crystal  system  theory  remark  result
beta-Si<sub>3</sub>N<sub>4</sub>  P on the N site (P<sub>N</sub>), 6h N site, charge -2, P relaxed off-centre, no free-carrier scattering, direction-averaged  r2SCAN + T-matrix and Boltzmann transport  this method missed its lab check on dopants that give free carriers; the defect's scattering is probably a little low; this method makes the pure crystal's conductivity far too high  lattice thermal conductivity at room temperature for a defect concentration of 1 × 10¹⁷ cm⁻³ 204 W/(m K); lattice thermal conductivity κ<sub>L</sub> (300 K, 1e18 defects/cm³) 198 W/(m K); phonon thermal conductivity at room temperature and a defect density of 1 × 10¹⁹ cm⁻³ 161 W/(m K); lattice thermal conductivity at room temperature for a defect concentration of 1 × 10²⁰ cm⁻³ 81.1 W/(m K); κ<sub>L</sub> at room temperature with 1 × 10²¹ defects/cm³ 33.5 W/(m K)
gas-phase ligand exchange between RhF<sub>6</sub> and BCl<sub>3</sub> to form RhClF<sub>5</sub> and BCl<sub>2</sub>F  -  ωB97M-V//ωB97X-D3(BJ)  -  Eckart tunneling correction factor for the highest transition state at 100 °C 1; Eckart tunneling correction factor for the highest transition state at 200 °C 1; Eckart tunneling correction factor for the highest transition state at 300 °C 1; Eckart tunneling correction factor for the highest transition state at 400 °C 1
Nb<sub>2</sub>O<sub>5</sub> with an amorphous structure  reaction Nb-O + H2 → Nb-H + H-O of one molecule with one Nb-O bond, one 1.88 Å bond screened for low saddle-point and product energies, nearest neighbours 5 O for the attacked Nb and 2 Nb for the leaving O, whose bond angle is 99°  PBE0-D3(BJ) on r2SCAN+rVV10 geometries  not checked against measurements; a learned potential made the glass; the search is unsure in glasses with a metal  encounter complex energy relative to the infinitely separated molecule and glass 0.38 eV
Zn_6/W<sub>2</sub>N(001), tetragonal β-Mo<sub>2</sub>N prototype, unterminated  lowest-energy structure found, unreacted with the surface  RPBE  the same calculation in r2SCAN+rVV10 missed its lab check; the surface is metastable, as it has a lower form  binding energy per atom relative to isolated adatoms (positive = bound) 0.05 eV; detachment energy of one atom to an isolated adatom -0.12 eV; formation energy per atom with respect to bulk metal -0.39 eV; binding energy per atom relative to free atoms (positive = bound) 1.13 eV; fragmentation energy into adsorbed clusters of 4 and 2 atoms 0.60 eV; fragmentation energy into adsorbed clusters of 3 and 3 atoms 0.59 eV